Calculated properties

gallium zinc oxide (amorphous, 1 Ga per 1 Zn), O atom (neighbours Ga at 1.85 Å (which has 3 O), Ga at 1.88 Å (4 O), Zn at 1.92 Å (3 O); 2.8 Å from the defect) at an O vacancy (charge 0; the missing O was bonded to 2 Ga and 2 Zn; nearest metals Zn at 1.7 Å, Ga at 1.8 Å, Ga at 1.8 Å, Zn at 2.6 Å and Zn at 3.1 Å), 1 eV broadening, energy scale calibrated to ZnO's measured peak by LAK with a full core hole on r2SCAN geometries (remark: not checked against measurements; a learned potential made the glass) -> oxygen K-edge photoabsorption cross section at peak 1 of 3 1.13 Mb, absolute height of the 2nd of 3 peaks in the oxygen K-edge absorption spectrum 0.80 Mb, O K-edge XAS peak height (absolute cross section, 3rd of 3 peaks) 0.46 Mb